Tc substituting for Hf in monoclinic HfO2 (charge +1, spin 1, about C1 symmetry, nucleus: Tc with 7 O at 1.93 to 2.15 Å, part of the defect and with the most spin) was studied in hybrid DFT (HSE06), where its net unpaired spin inside the atomic Voronoi polyhedron equals 1.611 electrons, its integrated s spin density inside the atomic PAW sphere equals 0.007 electrons, its PAW-sphere p spin population of the atom equals 0.009 electrons, its d-orbital spin population in the atom's PAW sphere equals 1.537 electrons and its f-orbital spin population in the atom's PAW sphere equals 0.001 electrons.
A Sr substitutional on Ga (Sr_Ga) in hexagonal GaN (charge 0, spin 1/2, about Cs symmetry, nucleus: Sr with 5 N at 2.31 to 3.05 Å, part of the defect, 2.32 Å from the atom with the most spin) was studied in DD-PBE0 on HSE06 geometries, where its CQ(⁸⁷Sr) equals 55.3 MHz and its net unpaired spin inside the atomic Voronoi polyhedron equals 0.046 electrons.
Within LAK on r2SCAN geometries, an O atom (bonded to 4 In; 3.78 Å from the defect) at an O vacancy holding one H (charge -1; as H on metal; the missing O was bonded to 1 In and 2 Zn; nearest metals Zn at 1.2 Å, In at 1.8 Å, Zn at 2.0 Å, Zn at 3.2 Å and Zn at 3.3 Å) in amorphous multicomponent oxide with In, Ga and Zn cations in a mole ratio of 2:1:3 (remark: such values missed their lab check; a learned potential made the glass; it may ionize in a larger cell; metals trap two of the electrons, and in HSE06 such forms are almost never as stable as charge +1) is found to have a ¹⁷O quadrupolar coupling constant C_Q of -3.03 MHz.
zinc-blende-type GaN alloyed with Mg and W at cation fractions of 12.5% and 4.17%, respectively (stress-free, one quasi-random Ga40Mg6W2N48 cell) was studied in r2SCAN+rVV10, where its average AIM (Bader) charge of Ga equals 1.64 e, its average AIM (Bader) charge of Mg equals 1.69 e, its average AIM (Bader) charge of W equals 2.47 e and its average AIM (Bader) charge of N equals -1.68 e.
An In atom (bonded to 5 O; 3.06 Å from the defect) at interstitial H (charge -1; as a hydroxyl; nearest metals Zn at 2.4 Å, Zn at 2.5 Å, In at 2.7 Å, In at 2.8 Å and In at 3.0 Å) in amorphous In-Zn-O with In:Zn = 2:1 was studied in DFT (r2SCAN) (remark: not checked against measurements; a learned potential made the glass; metals trap two of the electrons, and in HSE06 such forms are almost never as stable as charge +1; includes a lasting rearrangement of the glass; without the cell's charged background, about 0.2 eV higher per unit of positive charge; with the core hole its sign may differ), where its initial-state In 1s binding energy relative to the average for indium in the defect-free film equals 0.08 eV and its initial-state indium 1s core-electron binding energy minus that of the same atom without the defect equals 0.07 eV.
Within ωB97M-V/SMD//B3LYP-D4 with no outer waters and a literature proton hydration energy, the aqueous equilibrium [Ru(C10H12N2O8)(H2O)]⁻ ⇌ [Ru(C10H12N2O8)(OH)]²⁻ + H⁺ (ligand, in any protonation state: ethylenediaminetetraacetate) (remark: this method missed its lab check; the method's mean absolute error on like measurements is 4.1 log units) is found to have a −log₁₀ Ka (T = 25 °C) of 8.7 and a standard reaction free energy ΔG° at 25 °C of 49.8 kJ/mol.
Within DFT (r2SCAN), La migration by the vacancy mechanism in NbAl3 (I4/mmm) (on Al's site, paired with a vacancy of Al) is found to have a Bader charge of La in the lowest-energy configuration of 0.75 e, a magnetic moment of the lanthanum atom in the minimum-energy configuration of 0 μ_B, a defect relaxation volume in the ground state of 11.8 Å^3, a d_min(La-Nb) in the lowest-energy configuration of 2.70 Å and a d_min(La-Al) in the lowest-energy configuration of 2.92 Å.
Within rev-vdW-DF2, atomic I adsorbed on Si-terminated tetragonal MoSi2(112) precovered with 3.6 (Cp) per nm² (1.65 nm² cell) (remark: this method missed its lab check on clean surfaces; the search may have missed a lower arrangement of the layer; the clean surface's cell may differ in width) is found to have an E_ads − E_ads(clean surface), positive if weaker of 0.60 eV.
(111)-oriented polar orthorhombic HfO2 (space group Pca2_1) between short-circuited (0001)-oriented ruthenium electrodes (6 cation planes thick, hcp Ru strained to fit the film, abrupt single-domain model, polarization counted from cubic fluorite, with 1/2 O added and 1/2 H added for each outermost cation at its top interface, polarized away from the top interface) was studied in r2SCAN+rVV10 (remark: not checked against measurements), where its out-of-plane polarization at the film center normalized to the bulk value equals 92 %.
An In atom (with a share of the trapped electrons; neighbours O at 2.13, 2.29 and 2.35 Å; nearest metal Zn at 2.95 Å; 1.5 Å from the defect) at an O vacancy (charge 0; the missing O was bonded to 2 In and 2 Zn; nearest metals In at 1.5 Å, Zn at 2.0 Å, In at 2.5 Å, Zn at 2.5 Å and Zn at 3.3 Å) in amorphous In-Zn-O with In:Zn = 1:5 was studied in HSE06 ΔSCF on r2SCAN geometries (remark: not checked against measurements; a learned potential made the glass; includes a lasting rearrangement of the glass), where its XPS chemical shift ΔEb of the In 3d level relative to its mean in the defect-free film equals -0.12 eV.
AlEt3 adsorbed on bare β-Si3N4(0001) (coverage 0.67 per nm², intact) was studied in ωB97M-V//r2SCAN+rVV10 (remark: not checked against measurements; counts from the monomer, though the vapour can be largely dimers; the surface is metastable, as it has a lower form; at best metastable, as a reacted form is lower in r2SCAN+rVV10), where its adsorption energy, defined as E(adsorbate/surface) − E(surface) − E(free adsorbate) equals -4.32 eV.
the gas-phase protolysis TaFI4 + HF → TaF2I3 + HI was studied in CCSD(T)//ωB97X-D3(BJ) (remark: the same calculation in ωB97M-V missed its lab check on transition metals' reaction enthalpies), where its ΔrH(298 K) equals -43.6 kJ/mol.
the nitrogen-decorated oxygen vacancy close to the a-Al2O3/bixbyite-In2O3(001) interface (1.2 Å into the amorphous Al2O3 from interface 1) was studied in hybrid DFT (HSE06) (remark: one site in one model; shallow levels aren't counted; the passivant doesn't stay bonded at the defect; includes a wider rearrangement of the stack; a more oxidized form may be more stable), where its stable charge state with the Fermi level at the valence band maximum of bixbyite In2O3 equals 5 e.
Within hybrid DFT (HSE06), a Si dangling bond (backed by three Si, a centre of the Pb family) with added H near the interface of SiO2 on Si(001) (model 2) (1.1 Å into the Si from interface 1) (remark: one site in one model) is found to have a M_tot (spin) for charge state 0 of 0.00 μ_B.
An O atom (bonded to 2 In and 1 Ga; 3.90 Å from the defect) at interstitial H (charge -1; as a hydroxyl; nearest metals Ga at 2.3 Å, Ga at 2.4 Å, In at 2.8 Å, In at 3.0 Å and In at 3.1 Å) in amorphous In-Ga oxide (In:Ga = 3:1) was studied in HSE06 on r2SCAN geometries (remark: such values missed their lab check; a learned potential made the glass; it may ionize in a larger cell; metals trap two of the electrons, and in HSE06 such forms are almost never as stable as charge +1), where its ¹⁷O quadrupolar coupling constant C_Q equals 4.27 MHz.
Within RPBE//rev-vdW-DF2, the reaction Co(acac)3* + O* → Co(acac)2* + CH3C(O)2CHC(CH3)O* on Co(0001) (acac: acetylacetonate) (remark: this method puts whole depositions too far uphill) is found to have a reaction energy for separately adsorbed reactants and products of 0.70 eV.
Within DLPNO-CCSD(T)/CBS//B3LYP-D4 plus ωB97M-V/SMD solvation, the aqueous oxidation of the Si-C bond of Si(OH)F2-CH3 (a cluster model of a low-k organosilicate) by HO2⁻ (3 further explicit waters, etchant at 1 mol/L, multistep oxidation) (remark: this method missed its lab check; the change with temperature is unreliable) is found to have a common logarithm of the transition-state theory (TST) rate per bond per second in 1 molar etchant at 80 °C of -1.6.
The complex formed by a S substitutional on N and a Zr substitutional on Al (S_N–Zr_Al) in 2H-AlN (charge 0, spin 1, about C3v symmetry, nucleus: Zr with 4 N at 2.12 to 2.46 Å and 1 S at 2.43 Å, part of the defect and with the most spin) was studied in PBEsol on HSE06 geometries, where its net unpaired spin inside the atomic Voronoi polyhedron equals 0.928 electrons.
Within PBE0-D3(BJ)//ωB97X-D3(BJ), the gas-phase dissociative electron attachment e⁻ + Nb(SiMe3)F4 → Nb(SiMe3)F3⁻ + F (remark: not checked against measurements) is found to have a thermodynamic threshold energy at 0 K of 3.82 eV.
Within r2SCAN on PBEsol geometries, F randomly substituted for Ru in Al3Ru2 (I4/mmm) (6.0 per 100 lattice sites, or 15% of the Ru sites) (remark: many defects may have changed form on relaxing; not fully relaxed) is found to have a Fermi-level DOS per atom of 0.26 states/(eV atom).
A vanadium substitutional on La in hexagonal La2O3 (P-3m1) (charge +1, spin 1/2, about Cs symmetry, nucleus: V with 4 O at 1.77 to 1.86 Å, part of the defect and with the most spin) was studied in r2SCAN on HSE06 geometries (remark: transition-metal guests' couplings missed their lab check; the orbital term is left out, and may be large), where its A_iso(⁵¹V) equals -78.8 MHz and its ⁵¹V anisotropic hyperfine coupling constant b (A∥ = A_iso + 2b) equals -97.7 MHz.
Within optB88-vdW on rev-vdW-DF2 geometries, an ordered monolayer of the carboxylic acid C12H25NO2 (R-COOH → RCOO* + ½ H2, R = 11-aminoundecyl) on (110) face of bare tungsten (4.04 molecules per nm², 2 per cell) (remark: not checked against measurements; noisy by about 0.05 eV) is found to have a WF of the uncoated surface of 5.07 eV.
Within r2SCAN ΔSCF on r2SCAN+rVV10 geometries, an O atom (in C6H15O6Si; bonded to C and O) of the adsorbed product of the step O-Si(OEt)3* + O3 → O-Si(OEt)2(OCHMe-OOOH)* (earlier: Si(OEt)4 binds at O-H and loses OEt as EtOH) on (101) face of alpha-cristobalite SiO2 carrying 4.9 hydroxyls per square nanometre as single silanols (coverage 0.61 per nm²) (remark: its lab check passed, but had no case like this; the product may have lower forms) is found to have an O 1s BE (vs. E_vac of the adsorbate-free surface, one-point calibration to experiment) of 539.50 eV, a ΔEB(O 1s) relative to the substrate line of 1.53 eV, an initial-state contribution to the substrate-referenced oxygen 1s binding-energy shift of 1.96 eV and a ΔBE_final(O 1s) vs. substrate peak of -0.43 eV.
A Zn atom (bonded to 4 O and 1 H; to 4 O without the defect; 2.17 Å from the defect) at an O vacancy with one H 2.4 Å away (charge -1; as H on metal; the missing O was bonded to 1 In and 2 Zn; the metals nearest to the vacant site are Zn at 1.5 Å, Zn at 1.6 Å, In at 2.4 Å, Zn at 2.8 Å and Zn at 2.9 Å) in amorphous multicomponent oxide with In, Ga and Zn cations in a mole ratio of 5:1:6 was studied in DFT (r2SCAN) (remark: such values missed their lab check; a learned potential made the glass; it may ionize in a larger cell; metals trap two of the electrons, and in HSE06 such forms are almost never as stable as charge +1), where its nuclear quadrupole coupling constant C_Q of ⁶⁷Zn equals 20.1 MHz and its electric-field-gradient (EFG) asymmetry η equals 0.47.